First-principles data

Calculations on CoNiCuAl3 (P3m1) (+0.8% biaxial strain in the (11-20) plane) with LDA yield a N(E) within ~0.2 eV of E$_{F}$ of 0.411 states/eV per atom.
Calculations on tetragonal BaRhGe$_{3}$ (I4mm, tetragonal) with HSE yield a N(E) within ~0.2 eV of E$_{F}$ of 0.316 states/eV per atom.
With GGA-PBEsol, we obtain for hexagonal PrAuPb (P6$_{3}$mc, hexagonal) a N(E) within ~0.2 eV of E$_{F}$ of 2.529 states/eV per atom, a spin polarization near the Fermi level of 92.69 % and a largest single-site spin moment (m$_{max}$) of 2.018 Bohr magnetons.
With r²SCAN, we obtain for Ti3HfCN3 (P4mm) a N(E) within ~0.2 eV of E$_{F}$ of 0.343 states/eV per atom.